Calculated properties

Compound, System, Theory, Remark, Intrinsic coercive field from the path's steepest slope (forward) [MV/cm], Intrinsic coercive field from the path's steepest slope (backward) [MV/cm]
polar orthorhombic (Pca21) Hf0.5Zr0.5O2 with Al on 6.25% of the cation sites and compensating vacancies on 1.56% of the O sites, "(001) film at -1% biaxial strain, one quasi-random Hf15Zr15Al2O63 cell, uniform polarization reversal with the polar and spacer layers swapping roles", r2SCAN+rVV10, this method missed its lab check; real films switch at far lower fields, 8.8, 4.9
wurtzite polymorph of Al0.83Sc0.17N with 4.17 vacancies per 100 cation sites charge-balanced by 4.17 vacancies per 100 N sites, "σ = 0, Al38Sc8N46 SQS (one configuration), homogeneous P reversal, wurtzite → h-BN-like → inverted wurtzite", DFT-LDA, the same calculation in r2SCAN+rVV10 missed its lab check; real films switch at far lower fields, 11.1, 12.2
Si-doped polar orthorhombic (Pca2_1) HfO2 with Si on 6.25% of the cation sites and uncompensated vacancies on 1.56% of the O sites, "zero pressure, single Hf30Si2O63 SQS realization, uniform (no nucleation or domain walls) switching through the tetragonal phase", DFT (PBEsol), the same calculation in r2SCAN+rVV10 missed its lab check; the tetragonal structure is distorted; real films switch at far lower fields, 13.1, 13.6
GaN in the wurtzite structure, "ε = -2% (biaxial), (0001) film, collective wurtzite-to-wurtzite inversion via the layered-hexagonal geometry", r2SCAN+rVV10, this method missed its lab check; real films switch at far lower fields, 55.0, 55.0
wurtzite Zn0.67Mg0.33O with Y on 4.17% of the cation sites and compensating vacancies on 2.08% of the cation sites, "stress-free, one quasi-random Zn29Mg16Y2O48 cell, uniform polarization reversal through the layered hexagonal structure", r2SCAN+rVV10, this method missed its lab check; real films switch at far lower fields, 8.0, 7.2
"ZrO2:Sc (Pca2₁, 6.25% cation-site substitution, 1.56% of O sites vacant for charge balance)", "(001) film with ε_xx = ε_yy = +1% in the film plane, one Zr30Sc2O63 SQS supercell, homogeneous reversal via space group Pbcm, O atoms traversing the cation planes", r2SCAN+rVV10, this method missed its lab check; real films switch at far lower fields, 14.7, 14.4
"Hf0.5Zr0.5O2:Ga (Pca2₁, 6.25% cation-site substitution, 1.56% of O sites vacant for charge balance)", "(001) film with ε_xx = ε_yy = -1% in the film plane, one Hf15Zr15Ga2O63 SQS supercell, homogeneous reversal via space group Pbcm, O atoms traversing the cation planes", DFT (r2SCAN), the same calculation in r2SCAN+rVV10 missed its lab check; real films switch at far lower fields, 16.5, 14.4
polar orthorhombic (Pca21) Hf0.5Zr0.5O2 with Ce on 6.25% of the cation sites, "(111) film at -2% biaxial strain, one quasi-random Hf15Zr15Ce2O64 cell, uniform polarization reversal with oxygen crossing the cation planes, through Pbcm", DFT (r2SCAN), the same calculation in r2SCAN+rVV10 missed its lab check; real films switch at far lower fields, 16.6, 15.9